DFT results

The band of the O-H stretch of OH bonded to Hf (the 2nd highest in wavenumber of 3 such; one mode per cell) at the reacting site after the step O-HfCl(OH)2* + H2O → O-Hf(OH)3* + HCl (earlier: HfCl4 binds at O-H and loses Cl as HCl, then H2O replaces the grafted group's Cl with OH, releasing HCl (twice)) on hydroxylated α-cristobalite SiO₂(101) (single silanols, 4.9 OH/nm²) (in-plane cell area of 1.6 nm²) was studied in r2SCAN+rVV10 (remark: such values missed their lab check in r2SCAN+rVV10; the product may have lower forms), where its harmonic frequency ω equals 3852 cm^-1, its anharmonic wavenumber estimated from a Morse potential equals 3667 cm^-1 and its harmonic frequency ω of the deuterated analog (D for H) equals 2806 cm^-1.